DFT results

1. Br<sub>4</sub>GaInNa<sub>2</sub> (P2/m, No. 10): r²SCAN+rVV10 nearest neighbours (Na–Br) 2.93 Å, nearest neighbours (Ga–Br) 3.17 Å, nearest neighbours (In–Br) 3.23 Å
2. Ba<sub>2</sub>O<sub>6</sub>RuSm (Fm-3m, No. 225): r2SCAN nearest neighbours (Ru–O) 1.95 Å, nearest neighbours (Sm–O) 2.27 Å, nearest neighbours (Ba–O) 2.99 Å
3. β-GaO(OH) (Pmn21): r2SCAN nearest neighbours (O–H) 1.01 Å, nearest neighbours (Ga–O) 1.93 Å
4. Sc3Br7Cl (Cm): r²SCAN+rVV10 nearest neighbours (Sc–Cl) 2.60 Å, nearest neighbours (Sc–Br) 2.64 Å
5. CdCl<sub>4</sub>Ga (P-1, No. 2): r²SCAN+rVV10 nearest neighbours (Ga–Cl) 2.15 Å, nearest neighbours (Cd–Cd) 2.60 Å
6. Co<sub>3</sub>Zr<sub>2</sub> (Fdd2, No. 43): r2SCAN nearest neighbours (Co–Co) 2.27 Å, nearest neighbours (Zr–Co) 2.66 Å
7. CuV<sub>2</sub>Zn (Pmma, No. 51): r2SCAN nearest neighbours (Cu–Zn) 2.51 Å, nearest neighbours (V–V) 2.51 Å
8. CdCl<sub>6</sub>Cs<sub>2</sub>Pd (I4/mmm, No. 139): r²SCAN+rVV10 nearest neighbours (Pd–Cl) 2.33 Å, nearest neighbours (Cd–Cl) 2.42 Å, nearest neighbours (Cs–Cl) 3.60 Å
9. Am<sub>3</sub>O<sub>10</sub>U<sub>2</sub> (C2/m, No. 12): r²SCAN+U nearest neighbours (U–O) 2.20 Å, nearest neighbours (Am–O) 2.35 Å
10. SrIr2In8 (Pbam): r2SCAN nearest neighbours (Ir–In) 2.62 Å, nearest neighbours (In–In) 2.90 Å, nearest neighbours (Sr–In) 3.41 Å
11. Na3LiZnTeO6 (C2): r2SCAN nearest neighbours (Te–O) 1.94 Å, nearest neighbours (Zn–O) 2.13 Å, nearest neighbours (Li–O) 2.17 Å, nearest neighbours (Na–O) 2.30 Å
12. In<sub>3</sub>MgSr<sub>2</sub> (Fmmm, No. 69): r2SCAN nearest neighbours (Mg–In) 2.90 Å, nearest neighbours (In–In) 2.93 Å, nearest neighbours (Sr–In) 3.56 Å
13. BaO<sub>2</sub>Pb<sub>2</sub>S (P2<sub>1</sub>/m, No. 11): r²SCAN+rVV10 nearest neighbours (Pb–O) 2.19 Å, nearest neighbours (Ba–O) 2.64 Å, nearest neighbours (Pb–S) 2.70 Å
14. K<sub>2</sub>Mg<sub>3</sub>P<sub>4</sub>Si (C222, No. 21): r2SCAN nearest neighbours (Si–P) 2.32 Å, nearest neighbours (Mg–P) 2.51 Å, nearest neighbours (K–P) 3.44 Å
15. CrSeBr (P3m1): r²SCAN+rVV10 nearest neighbours (Cr–Se) 2.48 Å, nearest neighbours (Cr–Br) 2.61 Å
16. La<sub>4</sub>NSSe<sub>2</sub> (P2/m, No. 10): r²SCAN+rVV10 nearest neighbours (La–N) 2.67 Å, nearest neighbours (La–S) 2.88 Å, nearest neighbours (La–Se) 2.99 Å
17. CaHgPb (P6<sub>3</sub>/mmc, No. 194): r2SCAN nearest neighbours (Hg–Pb) 2.87 Å, nearest neighbours (Ca–Pb) 3.50 Å
18. BaAg2F6 (P-31m): r2SCAN nearest neighbours (Ag–F) 2.21 Å, nearest neighbours (Ba–F) 2.63 Å
19. CrMnP2 (P21/m): r2SCAN nearest neighbours (Cr–P) 2.39 Å, nearest neighbours (Mn–P) 2.42 Å
20. Fr3CeF7 (Cm): r²SCAN+U nearest neighbours (Ce–F) 2.22 Å, nearest neighbours (Fr–F) 2.98 Å
21. Ag<sub>4</sub>Ca<sub>5</sub> (C2/m, No. 12): r2SCAN nearest neighbours (Ag–Ag) 2.82 Å, nearest neighbours (Ca–Ag) 3.05 Å
22. Zr2FeIr3 (R-3m): r2SCAN nearest neighbours (Fe–Ir) 2.51 Å, nearest neighbours (Zr–Ir) 2.90 Å
23. AgCu<sub>5</sub>Pd<sub>4</sub> (P4/mmm, No. 123): r2SCAN nearest neighbours (Pd–Cu) 2.56 Å, nearest neighbours (Cu–Ag) 2.65 Å
24. NpO<sub>8</sub>Ra<sub>6</sub> (Fm-3m, No. 225): r²SCAN+U nearest neighbours (Np–O) 2.29 Å, nearest neighbours (Ra–O) 2.81 Å